non-crystalline In–Ga–Zn oxide with [In]:[Ga]:[Zn] = 2:1:2, Zn atom (bonded to 4 O; 2.60 Å from the defect) at an O vacancy (charge 0; the missing O was bonded to 1 Ga and 3 Zn; nearest metals Zn at 1.2 Å, Ga at 1.9 Å, Zn at 2.3 Å, Zn at 2.6 Å and Zn at 3.6 Å) by LAK on r2SCAN geometries (remark: such values missed their lab check; a learned potential made the glass) → quadrupole coupling C_Q of ⁶⁷Zn -32.0 MHz
amorphous InZnO_x (In/Zn = 1/2), Zn atom (bonded to 4 O; 3.32 Å from the defect) at interstitial H (charge -1; as a hydroxyl; nearest metals Zn at 2.7 Å, In at 2.7 Å, Zn at 2.8 Å, Zn at 3.1 Å and Zn at 3.1 Å) by HSE06 on r2SCAN geometries (remark: such values missed their lab check; a learned potential made the glass; it may ionize in a larger cell; metals trap two of the electrons, and in HSE06 such forms are almost never as stable as charge +1; includes a lasting rearrangement of the glass; the sign means little, as η is near 1) → quadrupole coupling C_Q of ⁶⁷Zn -10.7 MHz
amorphous GaZnO_x (Ga/Zn = 2/1), Zn atom (bonded to 4 O; 3.45 Å from the defect) at interstitial H (charge +1; as a hydroxyl; nearest metals Ga at 2.3 Å, Zn at 2.5 Å, Zn at 2.5 Å, Ga at 2.9 Å and Ga at 3.1 Å) by r2SCAN (remark: such values missed their lab check; a learned potential made the glass) → quadrupole coupling C_Q of ⁶⁷Zn 5.6 MHz, field-gradient asymmetry η 0.73
amorphous Ga-Zn oxide (Ga:Zn = 1:5), Zn atom (bonded to 4 O; 3.81 Å from the defect) at an O vacancy holding one H (charge -1; as H on metal; the missing O was bonded to 4 Zn; nearest metals Zn at 1.6 Å, Zn at 1.7 Å, Zn at 1.7 Å, Zn at 2.2 Å and Zn at 3.5 Å) by r2SCAN (remark: such values missed their lab check; a learned potential made the glass; metals trap two of the electrons, and in HSE06 such forms are almost never as stable as charge +1) → quadrupole coupling C_Q of ⁶⁷Zn -32.9 MHz, field-gradient asymmetry η 0.84
amorphous GaZnO_x (Ga/Zn = 1/2), Zn atom (bonded to 4 O; 2.44 Å from the defect) at interstitial H (charge -1; as a hydroxyl; nearest metals Ga at 2.4 Å, Zn at 2.4 Å, Zn at 2.5 Å, Zn at 2.6 Å and Zn at 2.7 Å) by r2SCAN (remark: such values missed their lab check; a learned potential made the glass; metals trap two of the electrons, and in HSE06 such forms are almost never as stable as charge +1) → quadrupole coupling C_Q of ⁶⁷Zn 30.4 MHz, field-gradient asymmetry η 0.81
non-crystalline In–Ga–Zn oxide with [In]:[Ga]:[Zn] = 1:1:4, Zn atom (bonded to 4 O; 2.85 Å from the defect) at interstitial H (charge -1; as a hydroxyl; nearest metals Ga at 2.5 Å, Zn at 2.6 Å, Zn at 2.6 Å, Zn at 2.9 Å and Ga at 2.9 Å) by HSE06 on r2SCAN geometries (remark: such values missed their lab check; a learned potential made the glass; it may ionize in a larger cell; metals trap two of the electrons, and in HSE06 such forms are almost never as stable as charge +1) → quadrupole coupling C_Q of ⁶⁷Zn -10.5 MHz
non-crystalline In–Ga–Zn oxide with [In]:[Ga]:[Zn] = 1:3:6, Zn atom (bonded to 4 O; 3.47 Å from the defect) at an O vacancy holding one H (charge -1; as H on metal; the missing O was bonded to 1 Ga and 3 Zn; nearest metals Zn at 1.5 Å, Ga at 1.7 Å, Zn at 2.0 Å, Zn at 2.3 Å and Ga at 3.4 Å) by LAK on r2SCAN geometries (remark: such values missed their lab check; a learned potential made the glass; metals trap two of the electrons, and in HSE06 such forms are almost never as stable as charge +1) → quadrupole coupling C_Q of ⁶⁷Zn 16.2 MHz
non-crystalline In–Ga–Zn oxide with [In]:[Ga]:[Zn] = 5:1:6, Zn atom (bonded to 5 O; 3.65 Å from the defect) at interstitial H (charge -1; as a hydroxyl; nearest metals Zn at 2.2 Å, Zn at 2.4 Å, In at 2.5 Å, Zn at 2.7 Å and In at 2.7 Å) by HSE06 on r2SCAN geometries (remark: such values missed their lab check; a learned potential made the glass; it may ionize in a larger cell; metals trap two of the electrons, and in HSE06 such forms are almost never as stable as charge +1) → quadrupole coupling C_Q of ⁶⁷Zn 25.2 MHz
amorphous InZnO_x (In/Zn = 1/1), Zn atom (bonded to 3 O; to 4 O without the defect; 1.67 Å from the defect) at an O vacancy (charge 0; the missing O was bonded to 1 In and 2 Zn; nearest metals Zn at 1.4 Å, Zn at 1.7 Å, In at 1.9 Å, Zn at 3.4 Å and Zn at 3.5 Å) by HSE06 on r2SCAN geometries (remark: such values missed their lab check; a learned potential made the glass) → quadrupole coupling C_Q of ⁶⁷Zn -6.4 MHz
amorphous InGaZnO4 of low density (5.53 g/cm³), Zn atom (bonded to 4 O; 3.72 Å from the defect) at an O vacancy holding one H (charge -1; as H on metal; the missing O was bonded to 3 In and 1 Zn; nearest metals Zn at 2.1 Å, In at 2.3 Å, In at 2.5 Å, In at 2.5 Å and In at 2.8 Å) by LAK on r2SCAN geometries (remark: such values missed their lab check; a learned potential made the glass; it may ionize in a larger cell; metals trap two of the electrons, and in HSE06 such forms are almost never as stable as charge +1) → quadrupole coupling C_Q of ⁶⁷Zn -28.2 MHz
amorphous In-Zn oxide (In:Zn = 2:1), Zn atom (neighbours O at 1.99, 2.00 and 2.02 Å; H at 1.67 Å; nearest metal Zn at 3.02 Å; 1.67 Å from the defect) at interstitial H (charge -1; as H on metal; nearest metals Zn at 1.7 Å, In at 2.0 Å, Zn at 2.5 Å, In at 3.1 Å and In at 3.3 Å) by HSE06 on r2SCAN geometries (remark: such values missed their lab check; a learned potential made the glass; usually not the lowest form at this charge; includes a lasting rearrangement of the glass) → quadrupole coupling C_Q of ⁶⁷Zn -16.1 MHz, field-gradient asymmetry η 0.79
amorphous InZnO_x (In/Zn = 1/5), Zn atom (bonded to 4 O; 3.44 Å from the defect) at an O vacancy holding two H (charge 0; as two H on metals; the missing O was bonded to 4 Zn; nearest metals Zn at 1.7 Å, Zn at 2.0 Å, Zn at 2.1 Å, Zn at 2.6 Å and In at 3.1 Å) by r2SCAN (remark: such values missed their lab check; a learned potential made the glass) → quadrupole coupling C_Q of ⁶⁷Zn 14.8 MHz, field-gradient asymmetry η 0.68
non-crystalline In–Ga–Zn oxide with [In]:[Ga]:[Zn] = 1:2:1, Zn atom (bonded to 5 O at 1.93 to 2.18 Å), pristine, quenched model 8 by HSE06 on r2SCAN geometries (remark: such values missed their lab check; a learned potential made the glass) → quadrupole coupling C_Q of ⁶⁷Zn -18.1 MHz
non-crystalline In–Ga–Zn oxide with [In]:[Ga]:[Zn] = 2:1:3, Zn atom (bonded to 4 O; 2.46 Å from the defect) at interstitial H (charge -1; as H on metal; nearest metals Zn at 1.6 Å, In at 1.9 Å, Zn at 2.4 Å, Zn at 2.5 Å and Ga at 2.9 Å) by r2SCAN (remark: such values missed their lab check; a learned potential made the glass; usually not the lowest form at this charge) → quadrupole coupling C_Q of ⁶⁷Zn 14.2 MHz, field-gradient asymmetry η 0.36
non-crystalline In–Ga–Zn oxide with [In]:[Ga]:[Zn] = 5:1:3, Zn atom (bonded to 4 O; to 5 O without the defect; 3.33 Å from the defect) at interstitial H (charge -1; as a hydroxyl; nearest metals Ga at 2.3 Å, Zn at 2.4 Å, In at 2.7 Å, Zn at 2.8 Å and In at 2.9 Å) by r2SCAN (remark: such values missed their lab check; a learned potential made the glass; it may ionize in a larger cell; metals trap two of the electrons, and in HSE06 such forms are almost never as stable as charge +1; includes a lasting rearrangement of the glass) → quadrupole coupling C_Q of ⁶⁷Zn -30.1 MHz, field-gradient asymmetry η 0.81
non-crystalline In–Ga–Zn oxide with [In]:[Ga]:[Zn] = 2:1:1, Zn atom (neighbours O at 1.90, 1.92, 2.04 and 2.20 Å; nearest metal Zn at 2.90 Å; 3.39 Å from the defect) at an O vacancy (charge +2; the missing O was bonded to 1 In, 2 Ga and 1 Zn; nearest metals Ga at 2.1 Å, Ga at 2.3 Å, In at 2.7 Å, Ga at 3.0 Å and Zn at 3.0 Å) by r2SCAN (remark: such values missed their lab check; a learned potential made the glass; includes a lasting rearrangement of the glass) → quadrupole coupling C_Q of ⁶⁷Zn -36.2 MHz, field-gradient asymmetry η 0.33
amorphous GaZnO_x (Ga/Zn = 1/1), Zn atom (bonded to 3 O and 1 H; to 4 O without the defect; 2.06 Å from the defect) at an O vacancy holding two H (charge +2; as one H on metal and a hydroxyl; the missing O was bonded to 1 Ga and 2 Zn; nearest metals Ga at 1.7 Å, Zn at 2.1 Å, Zn at 2.1 Å, Zn at 2.9 Å and Zn at 3.8 Å) by LAK on r2SCAN geometries (remark: such values missed their lab check; a learned potential made the glass) → quadrupole coupling C_Q of ⁶⁷Zn 39.4 MHz
amorphous InZnO_x (In/Zn = 1/3), Zn atom (bonded to 3 O; to 4 O without the defect; 1.79 Å from the defect) at an O vacancy (charge 0; the missing O was bonded to 2 In and 2 Zn; nearest metals Zn at 1.8 Å, In at 2.2 Å, In at 2.2 Å, Zn at 2.4 Å and Zn at 3.1 Å) by r2SCAN (remark: such values missed their lab check; a learned potential made the glass; it may ionize in a larger cell) → quadrupole coupling C_Q of ⁶⁷Zn -13.5 MHz, field-gradient asymmetry η 0.73
non-crystalline In–Ga–Zn oxide with [In]:[Ga]:[Zn] = 3:1:2, Zn atom (bonded to 6 O; 3.48 Å from the defect) at an O vacancy holding one H (charge -1; as H on metal; the missing O was bonded to 1 In and 2 Zn; nearest metals Zn at 1.8 Å, In at 1.9 Å, Zn at 1.9 Å, In at 3.1 Å and Ga at 3.5 Å) by HSE06 on r2SCAN geometries (remark: such values missed their lab check; a learned potential made the glass; it may ionize in a larger cell; metals trap two of the electrons, and in HSE06 such forms are almost never as stable as charge +1; the sign means little, as η is near 1) → quadrupole coupling C_Q of ⁶⁷Zn -9.3 MHz
amorphous GaZnO_x (Ga/Zn = 5/1), Zn atom (bonded to 4 O; 3.57 Å from the defect) at an O vacancy holding two H (charge +2; as one H on metal and a hydroxyl; the missing O was bonded to 3 Ga; nearest metals Ga at 1.8 Å, Ga at 2.0 Å, Ga at 2.2 Å, Ga at 3.1 Å and Zn at 3.6 Å) by LAK on r2SCAN geometries (remark: such values missed their lab check; a learned potential made the glass) → quadrupole coupling C_Q of ⁶⁷Zn -25.6 MHz
non-crystalline In–Ga–Zn oxide with [In]:[Ga]:[Zn] = 2:3:1, Zn atom (bonded to 4 O; 4.00 Å from the defect) at interstitial H (charge +1; as a hydroxyl; nearest metals Zn at 2.5 Å, In at 2.7 Å, Zn at 2.7 Å, In at 2.8 Å and Ga at 3.1 Å) by HSE06 on r2SCAN geometries (remark: such values missed their lab check; a learned potential made the glass; includes a lasting rearrangement of the glass) → quadrupole coupling C_Q of ⁶⁷Zn 21.1 MHz